DFT results

formula & symmetry & system & functional & remark & binding energy E$_b$ of the defect pair (negative for attraction) [eV] \\
\hline
In$_3$Si$_3$PTe$_8$ & C2/m, #12 & distant dopant pair & rMS-RPBEl & doubtful: it includes the strain energy of another functional's geometry & -0.111 \\
Cu$_2$K$_4$RaRb$_5$Sb$_4$ & Cm, #8 & closely spaced dopants & r²SCAN & doubtful: it includes the strain energy of another functional's geometry & -0.046 \\
Co9PdB4P2 & Cmme & middle pair & HSE06 & doubtful: it includes the strain energy of another functional's geometry & -0.007 \\
Ga$_{11}$GeSe$_6$S$_6$ & P3, #143 & intermediate pair configuration & LDA & doubtful: it includes the strain energy of another functional's geometry & -0.680 \\